First-principles data

W(CO)6(g) + 4 SiH3Cl(g) → WSi2(s) + 2 SiCl2(g) + 6 CO(g) + 6 H2(g) by rev-vdW-DF2 (remark: this method missed its lab check, putting depositions too far uphill) -> reaction energy without zero-point or thermal corrections 6.24 eV, free energy change of the reaction at 200 °C, 1 bar of each gas 0.07 eV, free energy change of the reaction at 300 °C, 1 bar of each gas -1.08 eV, free energy change of the reaction at 400 °C, 1 bar of each gas -2.23 eV